Calculations on the Ir_Y^{×} defect in Y3Ir2In4 in P-6 (supercell size: 27 atoms) with DFT (PBEsol) yield a density of states within about 0.4 eV of the Fermi energy of 0.536 states/eV per atom.
Calculations on the V_Ti^{×} defect (site 1 of 3) in TiCu2Al in P4mm (supercell size: 48 atoms) with DFT (r2SCAN) yield a density of states within about 0.4 eV of the Fermi energy of 0.386 states/eV per atom.
With DFT (r2SCAN), we obtain for a neutral Ge vacancy (5-fold site) in LaIr2Ge2 in P4/nmm (30-atom cell) a density of states within about 0.4 eV of the Fermi energy of 0.507 states/eV per atom.
With DFT (r2SCAN), we obtain for Ir4YBiO12 in C2/m a density of states within about 0.4 eV of the Fermi energy of 0.479 states/eV per atom, a near-E_F spin polarization of -41.42 %, a largest local magnetic moment (spin contribution) of 0.613 μB and an alloy formation enthalpy from the P-31m parent compounds Ir2BiO6 and Ir2YO6 of 2.102 meV atom⁻¹.
With r2SCAN-L, we obtain for TiRh7 in Fm-3m a density of states within about 0.4 eV of the Fermi energy of 1.018 states/eV per atom.
With r2SCAN+rVV10, we obtain for La2ZrRh4Sb3 in P-4m2 a density of states within about 0.4 eV of the Fermi energy of 0.692 states/eV per atom.
Calculations on the O_i^{×} defect in Y3Pt8Cu in P1 (supercell size: 36 atoms) with hybrid DFT (HSE06) yield a density of states within about 0.4 eV of the Fermi energy of 0.411 states/eV per atom.
With vdW-DF2, we obtain for Ta2PdS6 in C2/m a density of states within about 0.4 eV of the Fermi energy of 0.110 states/eV per atom.
With hybrid DFT (HSE06), we obtain for the La_Y defect in Y2Rh3PdGa4 in C222 (1/6 substitution) a density of states within about 0.4 eV of the Fermi energy of 0.424 states/eV per atom.
Calculations on a neutral Sn vacancy in Pt4GaSn in P4/mmm (24-atom cell) with DFT (PBEsol) yield a density of states within about 0.4 eV of the Fermi energy of 0.463 states/eV per atom.
With revTPSS, we obtain for A15 Ti3Ir a density of states within about 0.4 eV of the Fermi energy of 1.321 states/eV per atom.
With DFT (r2SCAN), we obtain for V5Cr in P63/mmc a density of states within about 0.4 eV of the Fermi energy of 0.626 states/eV per atom.